formula & symmetry & method & result \\
\hline
BaSrZn$_{2}$ & Pmc2$_{1}$ & DFT (r2SCAN) & stiffness matrix element C$_{44}$ 11.0 GPa; stiffness matrix element C$_{55}$ 4.4 GPa; stiffness matrix element C$_{66}$ 8.7 GPa \\
La$_{8}$PdZn$_{2}$ & C2/m & DFT (r2SCAN) & stiffness matrix element C$_{44}$ 16.8 GPa; stiffness matrix element C$_{55}$ 8.4 GPa; stiffness matrix element C$_{66}$ 20.2 GPa; stiffness matrix element C$_{15}$ 2.6 GPa; stiffness matrix element C$_{25}$ -4.4 GPa; stiffness matrix element C$_{35}$ -0.8 GPa \\
Rb$_{2}$Ti$_{6}$O$_{13}$ (rubidium hexatitanate) & C2/m & DFT (r2SCAN) & stiffness matrix element C$_{46}$ 0.9 GPa \\
LaCO & C2/m & DFT (r2SCAN) & stiffness matrix element C$_{46}$ 8.5 GPa \\